DFT results

| crystal | symmetry | case | method | result |
|---|---|---|---|---|
| α-quartz SiO2 | P3221 | P on Si's site next to S on O's site, charge +1, C1 symmetry, atom: the defect's P, with 3 O and 1 S as neighbours | HSE06 at r2SCAN's lattice | highest local vibrational mode (LVM) frequency with only this atom allowed to move 763 cm⁻¹ |
| 4H-SiC | P63mc | F on C's site next to Ga on Si's site, 4H polytype, charge +2, C1 symmetry, atom: the defect's F, with 2 Si as neighbours | r2SCAN | highest local vibrational mode (LVM) frequency with only this atom allowed to move 296 cm⁻¹; middle principal Einstein frequency of the atom with the rest of the lattice held fixed 269 cm⁻¹; lowest principal Einstein frequency of the atom with the rest of the lattice held fixed 197 cm⁻¹ |
| ferroelectric orthorhombic HfO2 | - | pair made of zirconium incorporated on the hafnium sublattice and silicon incorporated on the hafnium sublattice, charge -2, C1 symmetry, atom: the defect's Si, with 3 O as neighbours | RPBE at r2SCAN's lattice | highest local vibrational mode (LVM) frequency with only this atom allowed to move 394 cm⁻¹ |